Within rigid-ion Morse (force field), monoclinic GeO6Si2 (C2) (+1.2% biaxial strain in the (010) plane) is found to have an average volume per atom of 14.1 Å³/atom.
Fe2GeO4 (Fd-3m) was studied in GGA-PBEsol, where its magnetic moment per atom equals 1.14 μB per atom.
Within GLLB-SC, 3C-germanium carbide (+2% biaxial strain in the (001) plane) is found to have a calculated E_gap of 2.21 eV.
Within GGA-PBEsol, orthorhombic Ga2SeTe3Tl2 (Cmcm) is found to have a calculated density of 7.350 g/cm³, a mean distance to the closest neighbouring atom of 2.750 angstrom, an a-axis length of 11.56 angstrom, a lattice parameter b of 11.82 angstrom and a lattice parameter c of 6.681 angstrom.
trigonal S2Se4Sn3 (P-3m1) (P-3m1 order with 17% unlike pairs) was studied in HSE, where its calculated direct band gap equals 1.538 eV.
Y2InGaS6 (P-6m2) (at 4.5 GPa) was studied in DFT-LDA, where its average volume per atom equals 21.6 Å³/atom.
Within GW (G0W0 from PBE), trigonal Al3As2P (P3m1) (+1.5% shear strain between [11-20] and [0001]) is found to have a calculated direct band gap of 2.642 eV.
orthorhombic Al9Ta2Ti (Fmmm) (+1% biaxial strain in the (001) plane) was studied in EAM (force field), where its strain energy Es equals 1.548 meV atom⁻¹ and its mean biaxial stress (tension positive) equals 1.421 GPa.
Within PET-OMAD-S (machine-learned potential), orthorhombic Pb3SSn3Te5 (Pmmm) (-0.75% uniaxial strain along [001]) is found to have a strain energy Es of 0.204 meV atom⁻¹ and a stress along the uniaxial loading direction (positive for tension) of -0.249 GPa.
Within PET-OMat-S (machine-learned potential), trigonal Al10NbTa (P312) is found to have a Hill-averaged shear modulus GH of 77.13 GPa, an aggregate Young's modulus Y (VRH) of 186.4 GPa, a c11 of 190.7 GPa, a c12 of 53.91 GPa, a c13 of 64.85 GPa and a c33 of 212.8 GPa.
Within r²SCAN, a free-standing 2D crystal of niobium disulfide (NbS2) is found to have an electronic DOS in a window of about ±0.2 eV centered on the Fermi energy of 0.626 states/eV per atom.
Within PET-OMat-S (machine-learned potential), tetragonal AlAs5Ga4 (I-4) is found to have an average volume per atom of 23.8 Å³/atom.